Compound	Symmetry	Method	Result
Ca3Ir2C	C2/c, #15	DFT-r2SCAN	average partial charge on calcium by Bader partitioning 1.35 e; average partial charge on iridium by Bader partitioning -1.51 e; average partial charge on carbon by Bader partitioning -1.03 e
C11H17N3O3	Pc, #7	r²SCAN+rVV10	average partial charge on carbon by Bader partitioning 0.57 e; average partial charge on hydrogen by Bader partitioning 0.07 e; average partial charge on oxygen by Bader partitioning -1.23 e; average partial charge on nitrogen by Bader partitioning -1.30 e
RhPd2Sn2	Cmc2_1, #36	DFT-r2SCAN	average partial charge on rhodium by Bader partitioning -0.51 e; average partial charge on palladium by Bader partitioning -0.46 e; average partial charge on tin by Bader partitioning 0.71 e
Fe15O16	C2/m, #12	r²SCAN+U	average partial charge on iron by Bader partitioning 1.47 e; average partial charge on oxygen by Bader partitioning -1.38 e
AgCl3	R-3m, #166	r²SCAN+rVV10	average partial charge on silver by Bader partitioning 0.66 e; average partial charge on chlorine by Bader partitioning -0.22 e
RaCrTeO6	C2, #5	DFT-r2SCAN	average partial charge on radium by Bader partitioning 1.75 e; average partial charge on chromium by Bader partitioning 2.07 e; average partial charge on tellurium by Bader partitioning 3.38 e; average partial charge on oxygen by Bader partitioning -1.20 e
IrTeSe	P3m1, #156	r²SCAN+rVV10	average partial charge on iridium by Bader partitioning -0.11 e; average partial charge on tellurium by Bader partitioning 0.32 e; average partial charge on selenium by Bader partitioning -0.22 e
Sn2TaNbS4	P-6m2	DFT-r2SCAN	average partial charge on tin by Bader partitioning 0.42 e; average partial charge on tantalum by Bader partitioning 1.70 e; average partial charge on niobium by Bader partitioning 1.56 e; average partial charge on sulfur by Bader partitioning -1.03 e
Sr2Zn12Al5	R-3m	DFT-r2SCAN	average partial charge on strontium by Bader partitioning 1.30 e; average partial charge on zinc by Bader partitioning -0.43 e; average partial charge on aluminum by Bader partitioning 0.50 e
Y6Mn2Ga	Immm, #71	DFT-r2SCAN	average partial charge on yttrium by Bader partitioning 1.02 e; average partial charge on manganese by Bader partitioning -1.88 e; average partial charge on gallium by Bader partitioning -2.37 e
ordered CaMg0.5Zn0.5	P4/mmm, #123	DFT-r2SCAN	average partial charge on calcium by Bader partitioning 1.24 e; average partial charge on magnesium by Bader partitioning -0.92 e; average partial charge on zinc by Bader partitioning -1.56 e
S4I2O15	P1, #1	r²SCAN+rVV10	average partial charge on sulfur by Bader partitioning 3.95 e; average partial charge on iodine by Bader partitioning 1.78 e; average partial charge on oxygen by Bader partitioning -1.29 e